MgO8P2Sn in C2/m, monoclinic by WC → electron band mass 0.56 m₀
AlCu2Ni in I-4m2, tetragonal by DFT-PBEsol → Debye temperature from elastic wave velocities 417.5 K